Simulation summary

1. Ge5Mo3Si3V (Pm), neutral Va_Si (next to 3 Ge, 4 Mo, 2 Si and 1 V), 24-atom cell, μi = μi(pure element): SevenNet-l3i5 (machine-learned potential) formation energy 1.88 eV